Calculated properties

Q: What does transition-state theory on HSE06-D3(BJ)//r²SCAN+rVV10 give for the reaction C3H9Si* + H2 → C3H10Si + H* at a full inhibitor layer of (dimethylamino)trimethylsilane (bound by SiMe3(NMe2) + H* → SiC3H9* + C2H7N; 3.9 per nm²) on amorphous Ta₂O₅ with 4.7 OH/nm² (1.27 nm² cell, gas at 10 Pa) (remark: r2SCAN+rVV10 missed its lab check on layers' densities and losses; one patch of a glass that a learned potential made; the slab has a lower form; with estimated vibrations)?
A: The log10 of the forward rate constant from the adsorbed state (s⁻¹) at 250 °C is -12.7.

Q: What does transition-state theory on HSE06-D3(BJ)//r²SCAN+rVV10 give for the reaction [C5H7O2]* + MoOF4 → F* + [C5H7O2]MoOF3 at a full inhibitor layer of acetylacetone (enol) (bound by Hacac + NH2* → C5H7O2* + NH3; 3.4 per nm²) on a-Si₃N₄ with an areal density of 4.3 per nm² for NH₂ and 4.3 per nm² for NH (1.16 nm² cell, gas at 10 Pa) (remark: not checked against measurements; its edge-sharing tetrahedra may be unusually reactive; one patch of a glass that a learned potential made; the slab has a lower form; with estimated vibrations)?
A: The log10 of the forward rate constant from the adsorbed state (s⁻¹) at 400 °C is -13.0.

Q: What does transition-state theory on rev-vdW-DF2//r²SCAN+rVV10 give for the reaction Hf(NEtMe)4 → Hf(NEtMe)3* + NEtMe* (Hf(NEtMe)4 = tetrakis(ethylmethylamido)hafnium) at a full inhibitor layer of acetic acid (bound by AcOH → C2H3O2* + ½ H2; 7.6 per nm²), less one molecule per cell, on bare Ru(0001) (1.57 nm² cell, gas at 10 Pa) (remark: not checked against measurements; from a constrained structure, not a true saddle; with estimated vibrations)?
A: The log10 of the forward rate constant from the adsorbed state (s⁻¹) at 250 °C is -27.9.

Q: What does transition-state theory on rev-vdW-DF2//r²SCAN+rVV10 give for the reaction Hf(NMe2)4 → HfC8H24N4(H)* (in which the surface's O-H bond parts, with what it took from the surface in brackets; Hf(NMe2)4 = tetrakis(dimethylamido)hafnium) at a full inhibitor layer of bis(dimethylamino)dimethylsilane (bound by SiMe2(NMe2)2 + H* → SiC4H12N* + C2H7N; 1.7 per nm²), less one molecule per cell, on amorphous HfO₂ with 6.7 OH/nm² (1.19 nm² cell, gas at 10 Pa) (remark: not checked against measurements; one patch of a glass that a learned potential made; other bonds change too; with estimated vibrations)?
A: The log10 of the forward rate constant from the adsorbed state (s⁻¹) at 250 °C is 8.6.

Task: estimate the transition-state theory on optB88-vdW//r²SCAN+rVV10 result for the reaction Hf(NMe2)4 → C8H23HfN4* + H* (by C-H scission; Hf(NMe2)4 = tetrakis(dimethylamido)hafnium) at a full inhibitor layer of acetylacetone (enol) (bound by Hacac → C5H7O2* + ½ H2; 2.7 per nm²), less one molecule per cell, on clean (111) surface of copper (1.48 nm² cell, gas at 10 Pa) (remark: not checked against measurements; the inhibitors move aside, over an unknown barrier; with estimated vibrations).
Answer: log10 of the forward rate constant from the adsorbed state (s⁻¹) at 250 °C 3.6

Task: estimate the transition-state theory on optB88-vdW//r²SCAN+rVV10 result for the reaction [C8H11O2Si]* + Mo(CO)6 → [C8H11O2Si]Mo(CO)5* + CO at a full inhibitor layer of trimethoxy(phenyl)silane (bound by SiPh(OMe)3 + H* → SiC8H11O2* + CH4O; 2.1 per nm²), less one molecule per cell, on amorphous SiO₂ with 4.1 OH/nm² (1.45 nm² cell, gas at 10 Pa) (remark: not checked against measurements; one patch of a glass that a learned potential made; the reference layer relaxed to a lower form; the slab has a lower form; with estimated vibrations).
Answer: log10 of the forward rate constant from the adsorbed state (s⁻¹) at 250 °C -3.8

Q: What does transition-state theory on optB88-vdW//r²SCAN+rVV10 give for the reaction [C4H7O]* + Ru(EtCp)2 → EtCp* + [C4H7O]Ru(EtCp)* (Ru(EtCp)2 = bis(ethylcyclopentadienyl)ruthenium) at a full inhibitor layer of butanal (bound by butanal → C4H7O* + ½ H2; 5.6 per nm²) on bare (100) face of TiN (1.78 nm² cell, gas at 10 Pa) (remark: not checked against measurements; a structure isn't fully relaxed; from a constrained structure, not a true saddle; with estimated vibrations)?
A: The log10 of the forward rate constant from the adsorbed state (s⁻¹) at 250 °C is -60.9.

Q: What does transition-state theory on optB88-vdW//r²SCAN+rVV10 give for the reaction RuCpEt(CO)2 → Ru(C5H5)Et(CO)* + CO* (RuCpEt(CO)2 = dicarbonyl(cyclopentadienyl)(ethyl)ruthenium) on clean (110) surface of molybdenum (1.12 nm² cell, gas at 10 Pa) (remark: r2SCAN+rVV10 missed its lab check on sticking probabilities)?
A: The log10 of the forward rate constant from the adsorbed state (s⁻¹) at 250 °C is 12.1.

Task: estimate the transition-state theory on rev-vdW-DF2//r²SCAN+rVV10 result for the reaction Si-H* + BuSH → Si-SBu* + H2 (BuSH = butanethiol) on Si(100)-(2×1), with one H on each dimer atom (1.18 nm² cell, gas at 10 Pa) (remark: this method missed its lab check on sticking probabilities; with estimated vibrations).
Answer: log10 of the forward rate constant from the adsorbed state (s⁻¹) at 250 °C -2.2

Task: estimate the transition-state theory on optB88-vdW//r²SCAN+rVV10 result for the reaction [C5H13O2Si]* + Hf(OtBu)4 → OtBu* + [C5H13O2Si]Hf(OtBu)3* (Hf(OtBu)4 = tetrakis(tert-butoxo)hafnium) at a full inhibitor layer of trimethoxy(propyl)silane (bound by Si(nPr)(OMe)3 → SiC5H13O2* + CH2O* + ½ H2; 2.0 per nm²) on clean (110) surface of tungsten (1.48 nm² cell, gas at 10 Pa) (remark: not checked against measurements; from a constrained structure, not a true saddle; with estimated vibrations).
Answer: log10 of the forward rate constant from the adsorbed state (s⁻¹) at 250 °C -39.0

Q: What does transition-state theory on rev-vdW-DF2//r²SCAN+rVV10 give for the reaction [C6H6N]* + Ru(tmm)(CO)3 → [C6H6N]Ru(tmm)(CO)2* + CO (Ru(tmm)(CO)3 = tricarbonyl(trimethylenemethane)ruthenium) at a full inhibitor layer of aniline (bound by aniline + OH* → C6H6N* + H2O; 4.5 per nm²) on amorphous Al2O3 with 7.2 OH per nm² (1.11 nm² cell, gas at 10 Pa) (remark: not checked against measurements; from a constrained structure, not a true saddle; one patch of a glass that a learned potential made; the slab has a lower form; with estimated vibrations)?
A: The log10 of the forward rate constant from the adsorbed state (s⁻¹) at 250 °C is -57.1.

Task: estimate the transition-state theory on rev-vdW-DF2//r²SCAN+rVV10 result for the reaction Si-H* + BCl3 → Si-Cl* + BHCl2 on Si₀.₅Ge₀.₅(100)(2×1) at 1 ML H coverage (one H on each dimer atom) (1.22 nm² cell, gas at 10 Pa) (remark: this method missed its lab check on sticking probabilities; one random arrangement of the alloy; with estimated vibrations).
Answer: log10 of the forward rate constant from the adsorbed state (s⁻¹) at 250 °C 6.4

Task: estimate the transition-state theory on HSE06-D3(BJ)//r²SCAN+rVV10 result for the reaction O-H* + AlMe2(OiPr) → O-AlMe(OiPr)* + CH4 (AlMe2(OiPr) = isopropoxodimethylaluminium) on Cu₂O(100) with bridging OH at an areal density of 5.6/nm², standing in for copper's native oxide (1.43 nm² cell, gas at 10 Pa) (remark: r2SCAN+rVV10 missed its lab check on sticking probabilities; includes a rearrangement of the surface; with estimated vibrations).
Answer: log10 of the forward rate constant from the adsorbed state (s⁻¹) at 250 °C 7.8

Q: What does transition-state theory on HSE06-D3(BJ)//r²SCAN+rVV10 give for the reaction EtOH → OEt* + H* (by O-H scission; EtOH = ethanol) on hydroxylated monoclinic ZrO2(-111), with 4.5 bridging OH per nm² (1.33 nm² cell, gas at 10 Pa) (remark: r2SCAN+rVV10 missed its lab check on sticking probabilities; a lower path may exist; includes a rearrangement of the surface; with estimated vibrations)?
A: The log10 of the forward rate constant from the adsorbed state (s⁻¹) at 250 °C is 9.0.

Task: estimate the transition-state theory on HSE06-D3(BJ)//r²SCAN+rVV10 result for the reaction O-H* + HfCp(OMe)3 → O-Hf(OMe)3* + CpH (HfCp(OMe)3 = (cyclopentadienyl)trimethoxohafnium) on amorphous MoO₃, OH coverage 4.1 nm⁻² (native MoOx model) (1.46 nm² cell, gas at 10 Pa) (remark: r2SCAN+rVV10 missed its lab check on sticking probabilities; includes a rearrangement of the surface; one patch of a glass that a learned potential made; with estimated vibrations).
Answer: log10 of the forward rate constant from the adsorbed state (s⁻¹) at 250 °C 4.1

Q: What does transition-state theory on optB88-vdW//r²SCAN+rVV10 give for the reaction Hf(OtBu)4 → Hf(OtBu)3* + OtBu* (Hf(OtBu)4 = tetrakis(tert-butoxo)hafnium) on amorphous WO3 with 4.1 OH per nm² (a model of tungsten's native oxide) (1.46 nm² cell, gas at 10 Pa) (remark: r2SCAN+rVV10 missed its lab check on sticking probabilities; a higher saddle may lie on the way; one patch of a glass that a learned potential made; with estimated vibrations)?
A: The log10 of the forward rate constant from the adsorbed state (s⁻¹) at 250 °C is 10.1.